| Formula | Space group | Theory | Result |
|---|---|---|---|
| rhombohedral NaGa(CO$_3$)$_2$ | #148 | r2SCAN shifted to the HSE06 gap | refractive index at long wavelengths 1.66; electronic permittivity 2.76; refractive index at 589 nm 1.68; birefringence at long wavelengths 0.202; birefringence at 589 nm 0.212; Abbe number 60 |
| In3Se2 | Fdd2 | r2SCAN+rVV10 | unscreened plasma energy of free electrons 2.41 eV; least unscreened plasma energy over polarisations 1.97 eV; lowest plasmon 13.83 eV; sunlight absorbed by an opaque piece 48 %; daylight through a 10 nm film 22 %; width of hyperbolic range 0.00 eV |
| La12Ni5In | Immm | r2SCAN | plasma frequency 2.00 eV; rms Fermi velocity 2.28 ×10⁵ m/s; resistivity times mean free path 30.1 ×10⁻¹⁶ Ω m²; lowest plasma frequency 1.93 eV; highest plasma frequency 2.10 eV; resistivity times mean free path along best axis 27.0 ×10⁻¹⁶ Ω m² |
| CsTaMoO6 | Imma | r2SCAN shifted to the HSE06 gap | refractive index at long wavelengths 2.27; electronic permittivity 5.14; refractive index at 589 nm 2.40; birefringence at long wavelengths 0.039; birefringence at 589 nm 0.060; Abbe number 12 |